Calculated properties

When CaY₂HfTe₆ [C2/m] is calculated with r2SCAN+rVV10, the mean atomic volume is 33.3 Å3/atom.
We ran r2SCAN on V2W [P-3m1] and found that its computed band gap is 0.00 eV.
We ran r2SCAN on NbMo₆S₈ [P1] and found that its mean atomic volume is 18.8 Å3/atom.
When NbSn₃ [P4₂/mnm] is calculated with PBEsol, the mean atomic volume is 25.0 Å3/atom.